Crystal, Space group, Theory, Remark, Heat of formation [eV atom⁻¹]
Zr7ScPb8, Cm, PBEsol, -, -0.2
LiNa4O4Ru, "C2, No. 5", PBEsol, -, -1.3
PtAl4Ge, P4/mmm, HSE06, doubtful: it includes the strain energy of another functional's geometry, -0.5
Pt6Se5Te, "R32, No. 155", r²SCAN, -, -0.1